Simulation summary

a mean-field microkinetic model on rev-vdW-DF2 (worse than guessing on published processes) predicts that thermal ALD of Ru on Ru(10-15) from Ru(acac)2(CO)2, then O2, then H2 (doses: 10 Pa for 2 s then 100 Pa for 10 s then 100 Pa for 10 s, with 5 s purges, acac: acetylacetonate) (remark: this model missed its lab check; every site acts as a step edge in the model; the precursor already loosens a ligand as it lands; the model has no sink for the precursor's carbon, so any that stays limits growth; no sign that the precursor is stable; the precursor may go on decomposing, so the real window may end far lower; the film may be impure) has an upper temperature limit of the ALD window (scanned from 50 to 400 °C) of 400 °C.
a mean-field microkinetic model on r2SCAN+rVV10//rev-vdW-DF2 (worse than guessing on published processes) gives thermal ALD of Rh on Rh(111) from Rh(EtCp)(cod), then H2 (doses: 10 Pa for 2 s then 100 Pa for 10 s, with 5 s purges, cod: 1,5-cyclooctadiene) (remark: this model missed its lab check; the model has no sink for the precursor's carbon, so any that stays limits growth; no sign that the precursor is stable; the slab's lower magnetic state isn't used) an upper temperature limit of the ALD window (scanned from 50 to 400 °C) of 400 °C.
a mean-field microkinetic model on optB88-vdW//rev-vdW-DF2 (worse than guessing on published processes) gives Mo thermal ALD on Mo(110) with Mo(CH2CHCH2)4 as the precursor and N2O as the co-reactant (doses: 10 Pa for 2 s then 100 Pa for 10 s, with 5 s purges) (remark: this model missed its lab check; the precursor already loosens a ligand as it lands; the model has no sink for the precursor's carbon, so any that stays limits growth; no sign that the precursor is stable; saturation is unsure, as dense layers rebuild the surface) an upper temperature limit of the ALD window (scanned from 50 to 400 °C) of 400 °C.
a mean-field microkinetic model on r2SCAN+rVV10//rev-vdW-DF2 (worse than guessing on published processes) predicts that thermal ALD of IrAl on Al/Ir-terminated IrAl(110) from IrCp(CO)2, then Al(CH3)2Cl, then H2 (doses: 10 Pa for 2 s then 100 Pa for 10 s then 100 Pa for 10 s, with 5 s purges) (remark: this model missed its lab check; the model has no sink for the precursor's carbon, so any that stays limits growth; no sign that the precursor is stable; saturation is unsure, as dense layers rebuild the surface) has an upper temperature limit of the ALD window (scanned from 50 to 400 °C) of 400 °C.
a mean-field microkinetic model on r2SCAN+rVV10//rev-vdW-DF2 (worse than guessing on published processes) gives an ABC thermal ALD process for Ir on Ir(111) (A = Ir(C2H4)2(acac), B = NH3, C = H2) (doses: 10 Pa for 2 s then 100 Pa for 10 s then 100 Pa for 10 s, with 5 s purges, acac: acetylacetonate) (remark: this model missed its lab check; the model has no sink for the precursor's carbon, so any that stays limits growth; no sign that the precursor is stable) an upper temperature limit of the ALD window (scanned from 50 to 400 °C) of 400 °C.
a mean-field microkinetic model on optB88-vdW//rev-vdW-DF2 (worse than guessing on published processes) gives the thermal ALD process for NbSi2 with NbF5 as the first precursor and SiH3Cl as the second reactant on Si-terminated NbSi2(10-12) (doses: 10 Pa for 2 s then 100 Pa for 10 s, with 5 s purges) (remark: this model missed its lab check; some by-products' volatility is assumed; saturation is unsure, as dense layers rebuild the surface; a dose's limit may be the assumed depth at some temperatures) an upper temperature limit of the ALD window (scanned from 50 to 400 °C) of 400 °C.
a mean-field microkinetic model on rev-vdW-DF2 (worse than guessing on published processes) gives the thermal ALD process for CoSi2 with CoCl2 as the first precursor and SiH3Cl as the second reactant on Si-terminated CoSi2(111) (doses: 10 Pa for 2 s then 100 Pa for 10 s, with 5 s purges) (remark: this model missed its lab check; growth from the precursor alone may be false; some by-products' volatility is assumed; saturation is unsure, as dense layers rebuild the surface; the precursor would condense; the film may be impure; a dose's limit may be the assumed depth at some temperatures) an upper temperature limit of the ALD window (scanned from 50 to 400 °C) of 250 °C.
a mean-field microkinetic model on optB88-vdW//rev-vdW-DF2 (worse than guessing on published processes) gives RhAl thermal ALD on Al/Rh-terminated RhAl(110) using sequential pulses of [RhCl(PF3)2]2, Al(CH3)2Cl and H2 (doses: 10 Pa for 2 s then 100 Pa for 10 s then 100 Pa for 10 s, with 5 s purges) (remark: this model missed its lab check; growth from the precursor alone may be false; the window has gaps; near this end, the cycles swing, perhaps falsely, and their mean is taken) an upper temperature limit of the ALD window (scanned from 50 to 400 °C) of 275 °C.